Calculated properties

formula & symmetry & case & method & remark & isotropic part of the ²⁹Si hyperfine tensor [MHz] & silicon-29 dipolar hyperfine coupling constant (A∥ − A$_{iso}$)/2 [MHz] \\
\hline
4H-SiC & P63mc & F on C's site next to a vacancy of Si, 4H polytype, charge +2, spin 3/2, on the hexagonal site of Si and the quasi-cubic site of C, about Cs symmetry, nucleus: Si with 4 C at 1.84 to 1.89 Å, 1.84 Å from the atom with the most spin & DD-PBE0 on HSE06 geometries & a state with opposed spins is lower; not HSE06's ground state; the isotropic part lacks core polarization & 10.9 & 0.24 \\
diamond cubic Si & Fd-3m & Ti on Si's site, charge -1, spin 1/2, about D2d symmetry, nucleus: Si with 4 Si at 2.33 to 2.36 Å, 3.89 Å from the atom with the most spin, mean of 8 alike & DD-PBE0 on HSE06 geometries & sensitive to the k-mesh; the isotropic part lacks core polarization & -35.3 & -0.35 \\
α-quartz SiO2 & P3221 & Mg on Si's site next to interstitial F, charge -2, spin 1/2, about C1 symmetry, nucleus: Si with 4 O at 1.59 to 1.62 Å, 3.25 Å from the atom with the most spin & DD-PBE0 on HSE06 geometries & the isotropic part lacks core polarization & 2.68 & -0.39 \\
orthorhombic disilicon dinitride oxide & Cmc2$_1$, #36 & O-on-N antisite defect (ON), charge -2, spin 1/2, about C1 symmetry, nucleus: Si with 1 O at 1.71 Å and 2 N at 1.78 to 1.82 Å, 2.58 Å from the atom with the most spin & HSE06 & this charge is never the stable one; the isotropic part lacks core polarization & 123 & -16.9 \\